{"formula": "a-InGaZnO (In:Ga:Zn = 3:2:1)", "case": "O atom (neighbours In at 2.03 Å (which has 5 O), In at 2.07 Å (6 O), In at 2.09 Å (5 O)), pristine structure from quench run 1, 1 eV line broadening, absolute energy scale set by the measured peak of ZnO", "xc": "LAK with a full core hole on r2SCAN geometries", "remark": "not checked against measurements; a learned potential made the glass", "maximum cross-section σ_max of the 1st of 4 O K-edge absorption peaks [Mb]": 0.74, "O K-edge XAS peak cross-section (peak 2 of 4) [Mb]": 0.59, "absolute height of the 3rd of 4 oxygen K-edge absorption peaks [Mb]": 0.67, "maximum cross-section of the 4th of 4 peaks in the O K-edge absorption spectrum [Mb]": 0.66}